According to DFT (PBE), Mg2CdSbCl3 (P4/mmm, No. 123) (on the lattice of Mg2CdAsCl3) has an elastic constant C33 of 152.1 GPa and an elastic constant C44 of 21.22 GPa.
According to PBE+D3(BJ), LuScO2Br2 (P4mm) has an elastic constant C33 of 31.75 GPa, an elastic constant C44 of 5.02 GPa and a Poisson's ratio (Hill average) of 0.285.
According to DFT (PBE), LiLaPbP2 (Pmmm, No. 47) (+0.75% uniaxial strain along [100]) has a longest distance from La to its first shell of neighbours of 3.138 Å and a mean transverse strain of -0.121 %.
According to DFT (PBE), ordered PdGe0.25Si0.75 (P21/m, No. 11) has a density of states within about 0.4 eV of the Fermi level of 0.268 states/eV per atom.